First-principles data

When trigonal LaScPt2Ge2 (P-3m1) is calculated with DFT (PBEsol), the energy of formation is -1.13 eV/atom. When a two-dimensional crystal of In4Al3GaS6Se2 is calculated with PET-OMat-S (machine-learned potential), the energy of formation is -0.67 eV/atom. We ran optB88-vdW on monoclinic SnPb2Se4 (Cm) (remark: doubtful: it includes the strain energy of another functional's geometry) and found that its energy of formation is -0.42 eV/atom. We ran hybrid DFT (HSE06) on CdCN2 (R-3m) and found that its energy of formation is 0.07 eV/atom. We ran DFT (r2SCAN) on triclinic FeGe3 (P-1) and found that its energy of formation is 0.25 eV/atom. We ran DFT (r2SCAN) on monoclinic YHf2Zr3N6 (C2/m) and found that its energy of formation is -1.93 eV/atom. When monoclinic MgAgF4 (P21/c) is calculated with DFT-LDA (remark: doubtful: it includes the strain energy of another functional's geometry), the energy of formation is -2.50 eV/atom. When tetragonal BeCuAgCl4 (I-4) is calculated with DFT (PBEsol), the energy of formation is -0.88 eV/atom. When Ti2PtSi2 (P4/mbm) is calculated with BLYP (remark: doubtful: it includes the strain energy of another functional's geometry), the energy of formation is -0.68 eV/atom. We ran DFT (PBEsol) on TlIn3Sc4O8 (Pm) and found that its energy of formation is -2.36 eV/atom. When HgIn2PbICl3 (Cm) is calculated with PET-OMat-S+D3(BJ) (machine-learned potential), the energy of formation is -0.95 eV/atom. When monoclinic ZrTi4Mn (C2/m) is calculated with SevenNet-l3i5 (machine-learned potential) (remark: doubtful: it relaxed to a cell whose proportions differ from the given one's by over 8%), the energy of formation is -0.08 eV/atom. We ran rVV10 on trigonal CoSe2 (P-3m1) and found that its energy of formation is -0.26 eV/atom. As measured, CoSe2 (phase not stated) has a formation enthalpy of -0.409 eV/atom (298.15 K, direct synthesis calorimetry). When hexagonal Ho2Fe6BC3 (P-6m2) is calculated with PET-OMat-S (machine-learned potential), the energy of formation is -0.20 eV/atom. We ran rVV10 on a two-dimensional crystal of monoclinic ZrReSe4 (C2/m) (1 layer) and found that its energy of formation is -0.57 eV/atom. We ran PET-OMAD-S (machine-learned potential) on orthorhombic Sn2Se3Te (Pmn21) (remark: doubtful: it includes the strain energy of another functional's geometry) and found that its energy of formation is -0.27 eV/atom. When triclinic Hg2Zn3CdS2Se4 (P1) is calculated with DFT (PBEsol) (remark: doubtful: it relaxed to a cell whose proportions differ from the given one's by over 8%), the energy of formation is -0.52 eV/atom. When tetragonal CaMgTe2Mo2O12 (P-4) is calculated with r²SCAN+rVV10, the energy of formation is -2.16 eV/atom. When orthorhombic CdGeAsP (I212121) is calculated with DFT (r2SCAN), the energy of formation is -0.15 eV/atom. When tetragonal Ti2IrRh5 (I4/mmm) is calculated with RPA@r²SCAN, the energy of formation is -0.66 eV/atom. When tetragonal Ag5Ga4 (I4/mmm) is calculated with GAM (remark: doubtful: it includes the strain energy of another functional's geometry), the energy of formation is -0.07 eV/atom. When triclinic SnGe3STe2Se (P1) is calculated with SG4, the energy of formation is -0.20 eV/atom. When tetragonal BaPdCuGa2 (P4/nmm) is calculated with r²SCAN+SOC, the energy of formation is -0.48 eV/atom. We ran DFT (r2SCAN) on Ru2ZnAl3 (P4/mmm) and found that its energy of formation is -0.59 eV/atom.